DFT results

Q: What does HSE06 give for a neutral Te-on-Li antisite in LiNbTe2 (space group P63/mmc) (32-atom cell)?
A: The calculated ε(lowest unoccupied) − ε(highest occupied) is 0.000 eV.

Task: estimate the HSE06 result for the (100) surface of RbKPtTe2 (space group Imm2) (8.0 Å film).
Answer: calculated band gap E<sub>g</sub> 0.00 eV

Q: What does HSE06 give for Cr<sub>2</sub>TaNbC<sub>4</sub> (space group R-3m) (remark: doubtful: it includes the strain energy of another functional's geometry)?
A: The formation energy is -0.26 eV per atom.

Task: estimate the HSE06 result for PtCu2 (space group I41/amd).
Answer: calculated band gap E<sub>g</sub> 0.00 eV

Task: estimate the HSE06 result for a Cd-on-Cu substitution (site 1 of 2) in AuCu<sub>3</sub> (space group I4/mmm) (1 of 24 replaced).
Answer: density of states within about 0.4 eV of the Fermi energy 0.240 states/eV per atom

Task: estimate the BEEF-vdW result for neutral antisite Ga on the Pt sublattice (site 2 of 3) in La<sub>2</sub>ScPt<sub>4</sub>Ga<sub>3</sub> (space group P-4m2) (30-site supercell).
Answer: density of states within about 0.4 eV of the Fermi energy 0.692 states/eV per atom

Task: estimate the vdW-DF2 result for a SrNi<sub>2</sub>Ge<sub>2</sub>(101) slab (space group I4/mmm) (d<sub>slab</sub> = 3.8 Å) (remark: doubtful).
Answer: workfunction 4.60 eV

Task: estimate the PET-OMat-S (machine-learned potential) result for a Pd-on-Au substitution in V<sub>5</sub>Au (space group Cmmm) (1 of 4 replaced).
Answer: substitutional energy -0.31 eV